Calculated properties

CaPd2As2 (calcium palladium arsenide) (I4/mmm), (100) surface, 4.4 Å thin film | PBE (remark: doubtful) | near-Fermi-level density of states (DOS, window half-width ≈ 0.2 eV): 0.443 states/eV per atom
InGaAl4As4Sb2 (Cm) | TPSS | theoretical band gap: 0.92 eV
In6P3SbAs2 (P31m) | r2SCAN+rVV10 | ΔEf: -0.30 eV per atom
alpha-V2O5 (Pmmn), (010) surface, 17.4 Å film | LDA | surface formation energy: 0.86 J/m2
orthorhombic BaI2(010) (Pnma), 8.2 Å thin film | HSE06@PBE | theoretical band gap: 4.67 eV
LiAg intermetallic (I41/amd), (001) surface, 7.5 Å thin film | PBE | theoretical band gap: 0.00 eV
Cd3ZnS4 (cadmium zinc sulfide) (P-43m), Al_Zn center, substituted fraction x = 1/4 | r2SCAN | unit-cell parameter a: 5.782 Å | average distance from the dopant site to its 4 nearest neighbors: 2.287 Å | change in average atomic volume: 1.135 %
beta-Ge3N4(0001) (P63/m), 7.8 Å thin film | PBEsol (remark: doubtful: it includes the strain energy of another functional's geometry) | surface formation energy: 2.09 J/m2
IrCoGeSi (P21) | PET-OMat-S (machine-learned potential) | mean atomic volume: 13.3 Å³/atom
Ti3WAl8 intermetallic (Amm2), Al_Ti^{0} center (site 3 of 3), 36 atoms per supercell, pure elements as reference | r2SCAN | energy of formation: 1.60 eV
PdCd3 intermetallic (Pm-3m), (111) surface, 7.2 Å thin film | PBEsol | work function: 4.42 eV
InGaO3 (indium gallium oxide) (R3c) | MACE-MPA-0 (machine-learned potential) | G_VRH: 71.66 GPa | aggregate Young's modulus Y (VRH): 187.4 GPa | C11: 295.1 GPa | C12: 143.6 GPa | C13: 95.30 GPa | C33: 229.1 GPa